{"formula": "interphase-boundary diffusion of O along the coincidence-matched Cu(111)/Ru(0001) interface", "case": "13:12 surface unit cells, twist angle 16.1°, in-plane strain in Ru of -2.7% and -2.7%", "xc": "RPBE", "remark": "the same calculation in r2SCAN missed its lab check; an idealized interface; metastable, as the host can rebuild around the defect", "activation energy Q for diffusion parallel to [-101], incl. any defect formation [eV]": 0.91, "activation energy Q for diffusion parallel to [1-21], incl. any defect formation [eV]": 0.91, "activation energy difference relative to bulk diffusion, along the easiest direction [eV]": 0.45, "difference between grain-boundary and bulk activation energies plus segregation energy (lowest-barrier direction) [eV]": -0.41}
{"formula": "In-Ga-O in the amorphous phase (In:Ga at. ratio 1:5)", "case": "O atom (bonded to 2 In and 1 Ga at 1.90 to 2.21 Å), defect-free quenched configuration #5", "xc": "r²SCAN with semicore states", "remark": "such values missed their lab check; a learned potential made the glass; the sign means little, as η is near 1", "electric quadrupole coupling constant C_Q of the O-17 nucleus [MHz]": 5.31}
{"formula": "RuAl", "sg": "Pm-3m", "case": "La on Ru's site, rich limits set by the pure elements or spontaneous vacancies, ignoring other compounds", "xc": "RPBE on r²SCAN geometries", "remark": "not checked against measurements", "dissolution energy of La from bulk La (Ru-rich) [eV]": 2.82, "dissolution energy of La from bulk La (Al-rich) [eV]": 1.55}
{"formula": "HfF4(100) with a single extra HfF4 formula unit", "case": "ligand transfer F* + Hhfac → hfac* + HF, which hands hfac to the added Hf atom (originally bonded to 6 F), 1.52 nm² surface cell", "xc": "r²SCAN+rVV10", "remark": "not checked against measurements", "ΔE_min of the bound states found relative to the separated reactants [eV]": -1.57}